DFT results

[the RPA on the volume (on PBEsol's orbitals)] tetragonal magnesium indium telluride (I-4): RPA atomic volume = 34.98 Å^3/atom
[r²SCAN+rVV10] monoclinic KTh2SbSe3 (Cc): calculated density = 7.42 g/cm3, decomposition energy (negative if stable) = 108 meV per atom, E_coh = 5.12 eV per atom
[PBE] tetragonal GdScSi (I4/mmm): calculated band gap E_g = 0.00 eV
[r2SCAN] hexagonal Ti2Cd5Zn2B2 (P-6m2): calculated band gap E_g = 0.00 eV
[r2SCAN] tetragonal NeVOF2 (P4mm): largest atomic magnetic moment = 0.72 μB, saturation magnetisation μ_0M_s = 0.00 T, lowest energy among non-FM spin configurations, referenced to FM = -27 meV per magnetic atom
[r2SCAN] tetragonal ThOsAl2P (I4mm): calculated density = 8.97 g/cm3, E_coh = 5.75 eV per atom, total density of states (TDOS) at E_F = 0.37 per eV per atom
[r²SCAN+U] orthorhombic Ba3SrFeO5 (Cmcm): calculated density = 5.58 g/cm3, decomposition energy (negative if stable) = 73 meV per atom
[r²SCAN linear response, Monte Carlo] tetragonal Cs3Co2Fe3O10 (I-42d): T_N (linear response) = 1444 K